Simulation summary

When an O atom (neighbours Zn at 1.88 Å (which has 4 O), Zn at 1.94 Å (4 O), Zn at 2.00 Å (4 O), In at 2.20 Å (6 O); 2.39 Å from the defect) at interstitial H (charge 0; as H on metal; nearest metals Zn at 1.7 Å, In at 2.3 Å, In at 2.5 Å, In at 3.1 Å and Zn at 3.2 Å) in amorphous In-Ga-Zn oxide (In:Ga:Zn = 5:1:6) is calculated with DFT-r2SCAN (remark: a learned potential made the glass; the structure isn't a minimum in HSE06; this form is never the stable one in HSE06), the isotropic ¹⁷O hyperfine constant a_iso is -28.8 MHz, the principal ¹⁷O hyperfine coupling constant of smallest magnitude is -10.9 MHz, the ¹⁷O hyperfine tensor eigenvalue of second-largest magnitude is -11.0 MHz and the largest-magnitude principal component of the oxygen-17 hyperfine interaction is -64.4 MHz.
When SiH2N(CH3)2* → SiHN(CH3)2* + H* on the Sc/Si-terminated ScSi(010) surface (lattice constants c < a < b) is calculated with RPBE//rev-vdW-DF2 (remark: not checked against measurements; the program warned about an electronic state), the reaction energy at infinite separation of the adsorbed species is -0.08 eV.
We ran DFT-HSE06 on Cu on Si's site in zinc-blende SiGe [F-43m] (an ordered alloy, charge -2, spin 1/2, about Cs symmetry, nucleus: Cu with 4 Ge at 2.32 to 2.36 Å, part of the defect, 2.36 Å from the atom with the most spin) (remark: not checked against measurements) and found that its ⁶³Cu NQCC (eQV_zz/h) is -44.1 MHz and its η is 0.38.
When the reaction Ni* + 2 Cl* + Hdmae(g) → Ni vacancy + NiCl(dmae)(g) + HCl(g) (dmae = 2-dimethylaminoethoxide) at a top Ni atom (originally bonded to 5 Cl) on NiCl2(10-14) (1.44 nm² cell) is calculated with HSE06-D3(BJ)//r2SCAN+rVV10 (remark: r2SCAN+rVV10 missed its lab check on which materials etch), the energy of the overall reaction per atom removed is 3.06 eV.
We ran HSE06 on r2SCAN geometries on a Ga atom (bonded to 4 O; 3.39 Å from the defect) at an O vacancy holding two H (charge 0; as two H on metals; the missing O was bonded to 3 In and 1 Zn; nearest metals In at 1.8 Å, Zn at 2.0 Å, In at 2.2 Å, In at 2.6 Å and Ga at 3.5 Å) in amorphous InGaZnO4 (remark: such values missed their lab check; a learned potential made the glass; includes a lasting rearrangement of the glass) and found that its ⁷¹Ga C_Q is 16.7 MHz.
We ran r2SCAN+rVV10 on a C atom (in CH3; bonded to 3 H, and to 3 Mo of the surface) of reacted AlMe3 (split into C2H6Al (on O) and CH3 (on Mo)) on Mo(110)-(2×1) with 0.5 ML of O in threefold hollow sites (θ = 0.89 nm⁻²) (remark: other products may be lower) and found that its minimum C–H bond length is 1.10 Å, its maximum C–H bond length is 1.11 Å, its shortest C–Mo bond length to the surface is 2.28 Å, its longest C–Mo bond length to the surface is 2.66 Å and its perpendicular height above the outermost heavy atom of the adsorbate-free substrate is 0.7 Å.
We ran optB88-vdW//rev-vdW-DF2 on SiH/Rh(211) (remark: the same calculation in rev-vdW-DF2 missed its lab check) and found that its formation energy relative to SiH4(g) and H2(g) is -2.48 eV.
We ran HSE06 at r2SCAN's lattice on Ga replacing Al neighboring C replacing O in alpha-Al2O3 (charge -2, C1 symmetry, local vibrational mode: the 2nd highest of 2) (remark: its lab check passed, but had no case like this; the structure may be metastable in r2SCAN; may lie within the host's longitudinal optical band) and found that its harmonic vibrational frequency is 909 cm^-1.
When gaseous Sb(CF3) (name: (trifluoromethyl)antimony) is calculated with PBE0-D3(BJ)//ωB97X-D3(BJ) (remark: not checked against measurements), the IP_vert is 9.08 eV, the ionization energy (adiabatic) is 9.06 eV, the vertical first electron affinity is 1.70 eV, the adiabatic electron affinity is 1.78 eV and the anion VDE is 1.86 eV.
We ran CCSD(T)//ωB97X-D3(BJ) on gaseous InCl2(NSi2H6) (name: dichloro(disilylamido)indium) (remark: not checked against measurements) and found that its IP_vert is 10.00 eV, its vertical first electron affinity is 0.86 eV, its adiabatic electron affinity is 2.26 eV and its anion VDE is 3.44 eV.
We ran rev-vdW-DF2//r2SCAN+rVV10 on the reaction O-[C5H13O2Si]* + MoO2Cl2 → O-MoOCl2(O[C5H13O2Si])* at a full inhibitor layer of trimethoxy(propyl)silane (bound by Si(nPr)(OMe)3 + H* → SiC5H13O2* + CH4O; 2.8 per nm²), less one molecule per cell, on amorphous SiO2 with 4.1 OH per nm² (1.45 nm² cell) (remark: not checked against measurements; from a constrained structure, not a true saddle; one patch of a glass that a learned potential made; the slab has a lower form; the true top may be higher) and found that its transition-state energy referenced to the reactants at infinite separation is 0.76 eV and its energy barrier with respect to the adsorbed state is 1.42 eV.
When the reaction N(surface) + 3/2 Cl2(g) → 3 Cl(surface) + 1/2 N2(g) on originally adsorbate-free β-Si3N4(10-10) with 3.0 × 10¹⁴ N atoms/cm² each replaced by 3 Cl (simulation cell with a 1.32 nm² cross-section parallel to the surface) is calculated with r2SCAN+rVV10 (remark: not checked against measurements; a rebuilt layer, which a real surface needn't reach; this coverage is unstable against its neighbours, or a lower structure was missed), the ΔEr averaged over coverage from 0 to this value is -5.87 eV.
We ran HSE06 (relaxed in HSE06) on interstitial O2 in amorphous In-Zn-O (In:Zn = 1:2) (at a site beside a void where it rests at charge 0 as a triplet O2 molecule, with O bonded to no metal, and O bonded to Zn at 2.34 Å, Zn at 2.44 Å) (remark: a learned potential made the glass; not checked against measurements, and a related check on crystals missed; one site in one model; includes a lasting rearrangement of the glass) and found that its effective correlation energy U_eff is 0.40 eV.
We ran ωB97M-V//ωB97X-D3(BJ) on gaseous SnH(OH)2 (name: hydridodihydroxotin) and found that its energy change of the cation on relaxation from the neutral geometry is -1.06 eV and its energy change of the anion on relaxation from the neutral geometry is -0.68 eV.
We ran DFT-r2SCAN on Ca- and Nb-codoped o-ZrO2 (Pca2₁), Ca at 3.12% and Nb at 6.25% of the cation sublattice (zero stress, single Zr29Nb2CaO64 SQS, single domain, axis 1 ∥ long axis, axis 3 ∥ P (fluorite reference)) (remark: not checked against measurements) and found that its piezoelectric charge constant d33 is -1.8 pm/V, its piezoelectric charge constant d31 is -5.0 pm/V, its piezoelectric charge constant d32 is -3.1 pm/V, its piezoelectric charge constant d15 is -3.9 pm/V, its piezoelectric charge constant d24 is 9.7 pm/V and its d33,f piezo coefficient of a clamped thin film (c-axis direction) is -4.06 pm/V.
When water attack on cluster-modeled SiGe (Si(GeH3)2(OH)-GeH3) with Si-Ge bond rupture in aqueous solution (pure water, 3 explicit water molecules added, direct adduct-free alternative to the lowest pathway identified) is calculated with LC-ωPBE-D3(BJ)/SMD//B3LYP-D4 (remark: this method missed its lab check; ωB97M-V's barriers for Ge and SiGe are far above those from measured etch rates), the Gibbs energy of activation at 25 °C taken as the largest increase from the reactants or any preceding minimum is 101.3 kJ mol⁻¹.
We ran DD-RSH-CAM on the P interstitial in sinoite (Si2ON2) (remark: a lower state may be missing; this method missed its lab check on levels) and found that its zero-phonon line for electron capture in charge state +1 is 4.46 eV, its Franck-Condon shift dFC for capture of an electron by a center of charge +1 is 3.18 eV, its free-to-bound emission peak (radiative electron capture, initial q = +1) is 1.28 eV and its FWHM at room temperature of the luminescence from electron capture by a centre of charge +1 is 1.11 eV.
When vacancy-compensated Y-doped Pca2₁ HfO2, Y on 6.25% of cation sites and vacancies on 1.56% of O sites ((001)-oriented film at 0% biaxial strain, single Hf30Y2O63 special quasirandom structure) is calculated with DFT-r2SCAN (remark: not checked against measurements), the average clamped static dielectric constant is 21.7, the static dielectric constant perpendicular to the film plane at constant strain is 22.7, the direction-averaged optical permittivity is 4.64, the static dielectric constant for E ∥ a (long axis), clamped cell is 19.1, the κ along b (static, fixed strain) is 23.2 and the clamped static relative permittivity along the polar axis c is 22.7.
When a Zn atom (bonded to 4 O; 3.47 Å from the defect) at interstitial H (charge +1; as a hydroxyl; nearest metals Zn at 2.4 Å, Zn at 2.4 Å, Zn at 2.4 Å, Zn at 2.5 Å and Zn at 2.5 Å) in a-InZnO (In:Zn = 1:5) is calculated with DFT-r2SCAN (remark: such values missed their lab check; a learned potential made the glass), the ⁶⁷Zn C_Q is -17.2 MHz and the quadrupole asymmetry parameter η is 0.86.
When the gas-phase reaction [Ba(NEtMe)2]2 → 2 Ba(NEtMe)2 is calculated with ωB97M(2)//PBE0-D3(BJ) (remark: not checked against measurements), the enthalpy of dissociation at 298 K is 218.5 kJ mol⁻¹.
When a free-standing (111) film of 5 cation layers cut from polar orthorhombic (Pca21) HfO2 (polar axis c, with 1 H2O taken up on each face and 1 × (H⁺ taken off on the positive face and H⁺ added on the negative face) per 45 Å² cell) is calculated with r2SCAN+rVV10 (remark: not checked against measurements), the polar displacement ratio u_mid/u_bulk (mid-film component along u_bulk) is 102 %, the magnitude of the cation off-centring relative to the anions, parallel to the surface, at the centre of the film is 0.233 Å and the cation off-centering with respect to the anion sublattice in the middle of the film, toward the positive face is 0.180 Å.
When an O vacancy in amorphous In-Zn oxide (In:Zn = 1:3) (153-atom sample no. 5, Fermi level at the conduction band minimum, against ½O2) is calculated with HSE06 (relaxed in HSE06) (remark: a learned potential made the glass; not checked against measurements), the E_form,min + E_mig (long-range), charge +2 is 3.32 eV.
When the etch step (*Si)2SiCl2 + Cl2(g) → (*Si)SiCl3 + *SiCl (Cl2 breaking the Si-Si back bond; once the site has reacted with 1 HCl) on (2×1) Si(100) with H on every dimer atom, one each (simulation cell with a 1.18 nm² cross-section parallel to the surface) is calculated with r2SCAN+rVV10 (remark: not checked against measurements), the adsorption energy before reaction (negative if bound) is -0.25 eV, the reaction energy from the separated reactants to the product is -2.18 eV and the minimum ΔE_rxn over the sites sampled (separated reactants → product) is -2.53 eV.
We ran transition-state theory on optB88-vdW//r2SCAN+rVV10 on the reaction [C5H7O2]* + HfI4 → I* + [C5H7O2]HfI3* at a full inhibitor layer of acetylacetone (enol) (bound by Hacac → C5H7O2* + ½ H2; 2.7 per nm²) on Cu (111), bare (surface cell area 1.48 nm², p = 10 Pa) (remark: not checked against measurements; a product has no bond to the surface, and might desorb; from a constrained structure, not a true saddle; the top may be a constrained point on the way into the layer; with estimated vibrations) and found that its log10 of the net turnover frequency in s⁻¹ at 150 °C, neglecting competing reactions is 0.6, its log10 of the net turnover frequency in s⁻¹ at 250 °C, neglecting competing reactions is 0.1 and its log10 of the net turnover frequency in s⁻¹ at 350 °C, neglecting competing reactions is -0.2.